tetragonal TiPtRu2 in No. 123 by PET-OMat-S (machine-learned potential) → formation energy from the elements -0.47 eV atom⁻¹
rhombohedral ordered Ge0.75Sn0.25 in No. 160 by HSE06 hybrid DFT (remark: doubtful: it includes the strain energy of another functional's geometry) → formation energy from the elements 0.06 eV atom⁻¹
cubic HfGe in No. 225 by TM → formation energy from the elements -0.67 eV atom⁻¹
rhombohedral Ta2Nb3V in No. 166 by DFT (PBEsol) → formation energy from the elements 0.09 eV atom⁻¹
hexagonal TaNiCu in No. 187 by DFT-LDA → formation energy from the elements -0.14 eV atom⁻¹
tetragonal Ga2SSe2 in No. 109 by N12 (remark: doubtful: it includes the strain energy of another functional's geometry) → formation energy from the elements -0.60 eV atom⁻¹
trigonal ordered TaSi0.5Ge1.5 in No. 156 by HSE06 hybrid DFT → formation energy from the elements 0.76 eV atom⁻¹
monoclinic Ba3Mg2As4 in No. 12 by optB86b-vdW (remark: doubtful: it includes the strain energy of another functional's geometry) → formation energy from the elements -1.05 eV atom⁻¹
trigonal ordered Ta0.5Nb1.5CSb in No. 156 by PET-OMat-S (machine-learned potential) → formation energy from the elements -0.41 eV atom⁻¹
GaAl3N3As in Amm2 by r2SCAN meta-GGA → formation energy from the elements -0.85 eV atom⁻¹
tetragonal BeZn3Te4 in No. 121 by r2SCAN meta-GGA → formation energy from the elements -0.53 eV atom⁻¹
tetragonal Zr2PdNi3In2 in No. 115 by SCAN+rVV10 (remark: doubtful: it includes the strain energy of another functional's geometry) → formation energy from the elements -0.54 eV atom⁻¹
L10 TiGa in No. 123 by RPA@r²SCAN → formation energy from the elements -0.50 eV atom⁻¹
CdCuOS in P4/nmm by r2SCAN meta-GGA → formation energy from the elements -0.60 eV atom⁻¹
monoclinic SrN3Cl in No. 11 by PBEsol+D3(BJ) → formation energy from the elements -1.07 eV atom⁻¹
monoclinic ordered In3Se0.5S1.5 in No. 6 by PET-OMAD-S (machine-learned potential) → formation energy from the elements -0.38 eV atom⁻¹
cubic Mo6AlSn in No. 200 by DFT (PBEsol) → formation energy from the elements -0.11 eV atom⁻¹
tetragonal V2Mo in No. 139 by optB88-vdW (remark: doubtful: it includes the strain energy of another functional's geometry) → formation energy from the elements -0.09 eV atom⁻¹
monoclinic Mg4Zn2S4TeSe in No. 8 by optB86b-vdW → formation energy from the elements -1.19 eV atom⁻¹
trigonal YScAu2Ge2 in No. 156 by DFT (PBEsol) → formation energy from the elements -0.85 eV atom⁻¹
tetragonal PtZn2Al in No. 123 by optB88-vdW (remark: doubtful: it includes the strain energy of another functional's geometry) → formation energy from the elements -0.42 eV atom⁻¹
monoclinic CsAuICl in No. 8 by WC → formation energy from the elements -0.99 eV atom⁻¹
tetragonal CaRh2GeP in No. 107 by PET-OMAD-S (machine-learned potential) → formation energy from the elements -0.96 eV atom⁻¹
trigonal KAsS2 in No. 164 by DFT-LDA → formation energy from the elements -0.69 eV atom⁻¹
tetragonal RhPdAs in No. 129 by PET-MAD-S 1.6 (machine-learned potential) → formation energy from the elements -0.46 eV atom⁻¹
Ru3Pd3Ge2Si in P-6 by MS-PBEl (remark: doubtful: it includes the strain energy of another functional's geometry) → formation energy from the elements -0.25 eV atom⁻¹
tetragonal Ta3VMo2 in No. 123 by HSE06 hybrid DFT → formation energy from the elements -0.13 eV atom⁻¹
tetragonal IrCuGa4 in No. 97 by DFT-LDA (remark: doubtful: it includes the strain energy of another functional's geometry) → formation energy from the elements -0.24 eV atom⁻¹
rhombohedral LaInSe2 in No. 160 by AM05 (remark: doubtful: it includes the strain energy of another functional's geometry) → formation energy from the elements -1.27 eV atom⁻¹
tetragonal ordered Mg0.25Cd0.25Zn0.5O in No. 119 by DFT-LDA → formation energy from the elements -2.03 eV atom⁻¹
rhombohedral YZnSbS in No. 166 by r²SCAN+D3(BJ) → formation energy from the elements -1.26 eV atom⁻¹
cubic Ag3TaSe4 in No. 215 by LAK (remark: doubtful: it includes the strain energy of another functional's geometry) → formation energy from the elements -0.50 eV atom⁻¹